Simulation summary

formula	space group	case	theory	remark	result
amorphous Al2O3 with 7.2 OH per 100 Å² of surface	-	reaction MoCl5 → MoCl4* + Cl* at a full inhibitor layer of hexafluoroacetylacetone (enol) (bound by Hhfac + OH* → C5HO2F6* + H2O; 2.7 per nm²), supercell area of 1.11 nm²	rev-vdW-DF2//r2SCAN+rVV10	not checked against measurements; a product has no bond to the surface, and might desorb; a surface atom is drawn up, over an unknown barrier; one patch of a glass that a learned potential made; other bonds change too; the slab has a lower form	reaction energy from the separated reactants to the adsorbed products 0.07 eV
indium gallium zinc oxide	R3m	silicon-on-gallium substitution (Si_Ga), ordered cell, defect charge +1, defect density 1e20 cm⁻³, scattering by free carriers not included	r2SCAN + T-matrix and Boltzmann transport	this method missed its lab check on dopants that give free carriers; the defect's scattering is probably a little low; the real, disordered material conducts heat much less well	300 K lattice thermal conductivity k⊥c 25.7 W/m-K; κph(300 K) along c 19.0 W/m-K
the reaction Ta(C2H5)Cl4* → TaCl4* + C2H5* on Al-terminated Al3Ta(110)	-	-	harmonic transition-state theory on r2SCAN+rVV10//rev-vdW-DF2	the same calculation in rev-vdW-DF2 missed its lab check on barriers; the program warned about an electronic state	lg(k_rev/s⁻¹) at 300 °C, site-normalised, unit coverages -0.2
hydroxyl-covered monoclinic ZrO2(-111) with a bridging OH density of 4.5 × 10¹⁴ cm⁻²	-	O atom (bonded to C, and to Zr of the surface) of intact adsorbed Mo(CO)6, 0.75 nm⁻² coverage	r2SCAN ΔSCF on r2SCAN+rVV10 geometries	its lab check passed, but had no case like this	O 1s XPS binding energy referred to the vacuum level of the surface before adsorption and calibrated to a single measured peak 539.11 eV; O 1s core-level shift with respect to the substrate line 4.44 eV; O 1s BE shift from the substrate line (initial-state part only) 3.70 eV; final-state contribution to the O 1s core-level shift relative to the substrate peak 0.74 eV
polar orthorhombic (Pca21) Hf0.5Zr0.5O2 with Pb on 6.25% of the cation sites and compensating vacancies on 3.12% of the O sites	-	stress-free, one quasi-random Hf15Zr15Pb2O62 cell, uniform polarization reversal with oxygen crossing the cation planes, through Pbcm	DFT (r2SCAN)	the same calculation in r2SCAN+rVV10 missed its lab check; real films switch at far lower fields	intrinsic coercive field from the maximum slope of the switching path, forward 15.9 MV/cm; intrinsic Ec from the steepest slope of the path (backward) 15.9 MV/cm
gaseous W(NtBu)(NMe2)⁻	-	triplet, anion of: (tert-butylimido)(dimethylamido)tungsten	r2SCAN-D4//ωB97X-D3(BJ)	the singlet is spin-contaminated, so the true gap is probably about twice this; a ground state's spin is unsure	singlet–triplet splitting ΔEST (singlet minus triplet, no ZPE) -0.05 eV
Ru	P63/mmc	in shear on (11-22) along [11-2-3], other stresses relaxed	DFT (r2SCAN)	this method missed its lab check	ideal shear strength (first maximum of the true stress) 23.8 GPa; theoretical strength as a fraction of the shear modulus (τth/μ) 0.108
reaction Ti(CH3CH(CH3)O)2(NH2)* → Ti(CH3CH(CH3)O)(NH2)* + CH3CH(CH3)O* on N/Ti-terminated TiN(100)	-	-	optB88-vdW//rev-vdW-DF2	the same calculation in rev-vdW-DF2 missed its lab check	forward activation barrier from the adsorbed reactant 1.41 eV